Calculated properties

- interstitial O near the a-Al2O3/a-In3GaZn2O8 interface, located 6.2 Å from interface 2 within a-In3GaZn2O8, at q = +2 bonded to 1 In + 2 O, at q = -2 bonded to 2 In + 1 Zn: hybrid DFT (HSE06) (remark: one site in one model; a metastable level; the glass itself may hold the carrier; the defect moves or rebonds away from this site; its depth differs with its charge; this method missed its lab check) defect level (0/-1) above E_V of a-In3GaZn2O8 2.02 eV, trap level (0/-1) below E_C of a-In3GaZn2O8 0.25 eV, defect level (0/-1) above E_V of a-Al2O3 2.48 eV, trap level (0/-1) below E_C of a-Al2O3 2.95 eV
- C_O point defect close to the interface of amorphous HfO2 on amorphous In3GaZn2O8, distance from interface 1 into the amorphous In3GaZn2O8: 0.5 Å: DFT (r2SCAN) (remark: one site in one model; one charge is only metastable; includes a wider rearrangement of the stack; the same calculation in HSE06 missed its lab check) defect level (+2/+1) above E_V of a-In3GaZn2O8 2.56 eV